DFT (r2SCAN) predicts that a Ga atom (bonded to 4 O; to 5 O without the defect; 3.20 Å from the defect) at interstitial H (charge -1; as H on metal; nearest metals Zn at 1.6 Å, Zn at 1.8 Å, Ga at 3.1 Å, Ga at 3.2 Å and Zn at 3.3 Å) in amorphous Ga-Zn oxide (Ga:Zn = 1:1) (remark: not checked against measurements; a learned potential made the glass; usually not the lowest form at this charge; without the cell's charged background, about 0.2 eV higher per unit of positive charge; with the core hole its sign may differ) has a ΔE$_B$(Ga 1s, initial state) with respect to the pristine-film Ga average of -0.12 eV and an initial-state contribution to the Ga 1s binding energy shift, referenced to the same atom with no defect present of -0.28 eV.

DFT (r2SCAN) gives a Ga atom (bonded to 4 O; 3.13 Å from the defect) at an O vacancy holding two H (charge 0; as two H on metals; the missing O was bonded to 2 Ga and 1 Zn; nearest metals Ga at 1.7 Å, Zn at 2.6 Å, Ga at 2.6 Å, Ga at 3.1 Å and Ga at 3.1 Å) in amorphous 1:2:1 indium-gallium-zinc oxide (remark: not checked against measurements; a learned potential made the glass; includes a lasting rearrangement of the glass; with the core hole its sign may differ) a ΔE$_B$(Ga 1s, initial state) with respect to the pristine-film Ga average of 0.18 eV and an initial-state contribution to the Ga 1s binding energy shift, referenced to the same atom with no defect present of 0.10 eV.